Cu2GaAlO4 [P-3m1] was studied in PBEsol, where its E_form equals -1.72 eV per atom.
NaLiTaNbSe6 [R3] was studied in PBEsol, where its E_form equals -0.71 eV per atom.
WTaS3Se [P3m1] was studied in r2SCAN (remark: doubtful: it includes the strain energy of another functional's geometry), where its E_form equals -0.95 eV per atom.
Within LAK, AsB3O6 [C2] is found to have an E_form of -2.25 eV per atom.